Simulation summary

## erbium iridium oxide Er$_{5}$Ir$_{2}$O$_{12}$ [C2/m, monoclinic]
DFT-r2SCAN results
remark: 4f moments left out; the magnetic order is undecided
net spin moment: 0.16 μB/atom

## europium iridium silicide EuIrSi$_{3}$ [I4mm, tetragonal]
DFT-r2SCAN results
net spin moment: 0.00 μB/atom

## AsIO$_{5}$ [Cc, monoclinic]
DFT-HSE06 results
net spin moment: 0.00 μB/atom

## palladium telluride Pd$_{5}$Te$_{6}$ [C2/m, monoclinic]
DFT-r2SCAN results
net spin moment: 0.00 μB/atom

## bismuth nickel telluride BiNiTe [P2$_{1}$3, cubic]
r2SCAN+rVV10 results
net spin moment: 0.00 μB/atom

## Mg3Hg2Se5 [C2]
r2SCAN+rVV10 results
net spin moment: 0.00 μB/atom

## zinc tungsten oxide Zn$_{2}$W$_{3}$O$_{8}$ [P6$_{3}$mc, hexagonal]
r2SCAN+U results
net spin moment: 0.00 μB/atom

## paraelectric LiNbO3 [R-3c]
B3LYP results
net spin moment: 0.00 μB/atom

## intermetallic BaAl$_{4}$ [I4/mmm, tetragonal]
DFT-r2SCAN results
net spin moment: 0.00 μB/atom

## ThCr2Si2-type Pd$_{2}$SrSb$_{2}$
DFT-r2SCAN results
net spin moment: 0.00 μB/atom

## magnesium cadmium selenide MgCd$_{2}$Se$_{3}$ [Imm2, orthorhombic]
DFT-HSE06 results
net spin moment: 0.00 μB/atom

## CrB-type YSi [Cmcm]
r2SCAN+rVV10 results
net spin moment: 0.00 μB/atom

## CuBaSiTe$_{3}$ [Pc, monoclinic]
DFT-r2SCAN results
net spin moment: 0.00 μB/atom

## intermetallic TiTa$_{6}$W$_{5}$ [Immm, orthorhombic]
DFT-r2SCAN results
net spin moment: 0.00 μB/atom

## nickel germanide Ni$_{3}$Ge$_{4}$ [C2/m, monoclinic]
DFT-r2SCAN results
net spin moment: 0.00 μB/atom

## zirconium tin oxide ZrSnO$_{4}$ [P2/c, monoclinic]
r2SCAN+rVV10 results
net spin moment: 0.00 μB/atom